formula & system & theory & remark & result \\
\hline
methylated amorphous SiO2 as a model for SiOCH, with 2.8 Si–CH3 nm⁻² and 1.4 OH nm⁻² & reaction OH* + AcOH → OAc* + H2O (AcOH = acetic acid), 1.45 nm² periodic slab model & HSE06-D3(BJ)//r2SCAN+rVV10 & r2SCAN+rVV10 missed its lab check on barriers; a lower, reacted state exists; one patch of a glass that a learned potential made; the slab may have a lower form & activation barrier (from the adsorbed state) 0.91 eV \\
bare α-Al2O3(0001) & reaction InMe3 → InMe2* + Me* (dissociative adsorption), computational cell spanning 1.37 nm^2 & r2SCAN+rVV10 & this method missed its lab check on barriers; no saddle was found & activation barrier (from the start of the path) 0.00 eV \\
β-Si3N4(0001) with surface group densities of 6.0 nm⁻² (OH) and 6.0 nm⁻² (NH) & reaction N-H* + hexyne → N-(hexyne·H)* (hexyne = 3-hexyne), 1.50 nm² periodic slab model & r2SCAN+rVV10 & this method missed its lab check on barriers; a higher saddle may lie on the way; an unconfirmed saddle; the slab has a lower form & activation barrier (from the adsorbed state) 3.85 eV; transition-state energy (relative to the separated reactants) 3.20 eV \\
amorphous Si2N2O with 1.7 NH2, 3.4 OH and 3.4 NH per nm² & reaction N-H* + GeCl4 → N-GeCl3* + HCl, 1.18 nm² cell & r2SCAN+rVV10 & this method missed its lab check on barriers; includes a surface proton's move; its edge-sharing tetrahedra may be unusually reactive; one patch of a glass that a learned potential made; the slab has a lower form & activation barrier (from the adsorbed state) 0.71 eV \\